DFT results

Q: What does r2SCAN meta-GGA give for NaCa2Hf5Al6C10 (P-3m1)?
A: The net moment is 0.00 μB/atom.

Task: estimate the r2SCAN meta-GGA result for Ir₂NiMg₂Si (Cmcm, No. 63).
Answer: net moment 0.00 μB/atom

Task: estimate the r2SCAN meta-GGA result for MgWO₄·H₂O (Pnma, No. 62).
Answer: net moment 0.00 μB/atom

Q: What does HSE06 hybrid DFT give for Bi₂O₅ (C2/c, No. 15)?
A: The net moment is 0.00 μB/atom.